First-principles data

According to HSE06, a C atom occupying a N lattice site adjacent to a C atom occupying a N lattice site (C$_\text{N}$–C$_\text{N}$) in h-BN (at the measured lattice, charge +1, spin 1/2, about C2v symmetry, nucleus: B with 3 N at 1.43 to 1.46 Å, 2.92 Å from the atom with the most spin, mean of 2 alike) (remark: in a test radical the isotropic part was over 25% off the all-electron value) has an isotropic ¹¹B hyperfine coupling a of -3.27 MHz and an axial ¹¹B hyperfine coupling b (A∥ = a + 2b) of -0.65 MHz.